{"compound": "orthorhombic CsFeUSe₃", "space_group": "Cmcm, no. 63", "method": "r2SCAN+rVV10", "volume [Å³ per atom]": 29}